{"compound": "Ni₃Zn₂Sb", "space_group": "P3̄m1, trigonal", "method": "r²SCAN", "orbital-resolved DOS at E_F for Ni 3d (eV⁻¹ per Ni atom)": 0.54, "orbital-resolved DOS at E_F for Zn 3d (eV⁻¹ per Zn atom)": 0.009, "orbital-resolved DOS at E_F for Sb 5s (eV⁻¹ per Sb atom)": 0.049, "orbital-resolved DOS at E_F for Sb 5p (eV⁻¹ per Sb atom)": 0.39}
{"compound": "Cs₃ScO₃", "space_group": "P2₁/c, monoclinic", "method": "r2SCAN+rVV10", "E_hull [meV atom⁻¹]": 2, "E_coh per atom [eV per atom]": 4.42, "mass density [g/cm^3]": 4.82}